{"formula": "tetragonal NaGaSe2", "sg": "I-42d", "xc": "PBEsol+D3", "remark": "doubtful: it includes the strain energy of another functional's geometry", "E_f [eV atom⁻¹]": -0.86}
{"formula": "β-Cu2Se", "xc": "PBE", "remark": "doubtful: it includes the strain energy of another functional's geometry", "E_f [eV atom⁻¹]": 0.07, "measured": "formation enthalpy -55 kJ/mol, or -0.19 eV/atom (α cubic)"}
{"formula": "HfZrSe4", "sg": "R-3m", "xc": "PBEsol", "E_f [eV atom⁻¹]": -1.06}
{"formula": "tetragonal CsScNb2O7", "sg": "P4/mmm", "xc": "PBE", "E_f [eV atom⁻¹]": -2.61}
{"formula": "SnHf3C2Ge2", "sg": "P3m1", "xc": "PET-OMat-S (machine-learned potential)", "E_f [eV atom⁻¹]": -0.06}
{"formula": "tetragonal ScLuAl2O6", "sg": "I-42m", "xc": "PBE", "remark": "doubtful: it includes the strain energy of another functional's geometry", "E_f [eV atom⁻¹]": -3.12}
{"formula": "trigonal ReSeTe", "sg": "P-3m1", "xc": "rVV10", "E_f [eV atom⁻¹]": 0.15}
{"formula": "tetragonal BaPbZrRuO6", "sg": "P4mm", "xc": "PBE", "E_f [eV atom⁻¹]": -2.10}
{"formula": "monoclinic NaOH", "sg": "P21/m", "xc": "SevenNet-0 (machine-learned potential)", "E_f [eV atom⁻¹]": -1.36, "measured": "NaOH (Cmcm): formation enthalpy -427 kJ/mol (298 K)"}
{"formula": "trigonal InGa2As3", "sg": "P3m1", "xc": "PBEsol", "E_f [eV atom⁻¹]": -0.24}
{"formula": "hexagonal PbC11", "sg": "P-6m2", "xc": "PET-OMat-S (machine-learned potential)", "remark": "doubtful: it includes the strain energy of another functional's geometry", "E_f [eV atom⁻¹]": 2.28}
{"formula": "hexagonal WSTe", "sg": "P6_3mc", "xc": "LDA", "E_f [eV atom⁻¹]": -0.54}